| crystal | space group | system | functional | remark | result |
|---|---|---|---|---|---|
| Si5C | No. 187 | - | GGA-PBEsol | - | lattice constant a 3.555 Å; lattice constant c 18.10 Å |
| Zr-Ag compound Zr2Ag3 | No. 139 | (110) surface, 9.5 Å film | r²SCAN | - | mean distance to the nearest neighbour 2.858 Å; distance between the film's outermost nuclei 7.119 Å; shortest distance between two atoms 2.815 Å |
| In2AlAs2Sb | No. 119 | - | GGA-PBEsol | - | calculated gap between filled and empty levels 0.000 eV |
| PdZrAs2 (palladium zirconium arsenide) | - | slab cut parallel to the (100) plane, about 8 Å thick (on the ordered crystal's own axes), with Zn for the outermost Pd | HSE06 | doubtful | work function 4.6 eV |